{"compound": "wurtzite Al0.83Sc0.17N with Lu on 4.17% of the cation sites", "system": "stress-free, one quasi-random Al38Sc8Lu2N48 cell", "method": "PBEsol", "remark": "not checked against measurements", "a lattice parameter [Å]": 3.211, "lattice constant c [Å]": 5.021}
{"compound": "wurtzite Al₀.₆₇Sc₀.₃₃N:Be (12.5% of cation sites) with compensating N vacancies (4.17% of N sites)", "system": "0 GPa, Al₂₆Sc₁₆Be₆N₄₆ quasirandom supercell, single configuration", "method": "LDA", "remark": "not checked against measurements", "a lattice parameter [Å]": 3.258, "lattice constant c [Å]": 4.757}
{"compound": "Ca2Pd3Ge", "space_group": "R-3m", "method": "r²SCAN", "unit-cell parameter a referred to hexagonal axes [Å]": 5.615, "hexagonal lattice constant c [Å]": 12.312}
{"compound": "Al₀.₇₅Sc₀.₂₅N, layered hexagonal, buckling suppressed by constraint, Gd dopant on 16.7% of cation sites", "system": "0 GPa, Al₂₈Sc₁₂Gd₈N₄₈ quasirandom supercell, single configuration", "method": "r2SCAN+rVV10", "remark": "not checked against measurements", "a lattice parameter [Å]": 3.516, "lattice constant c [Å]": 4.478}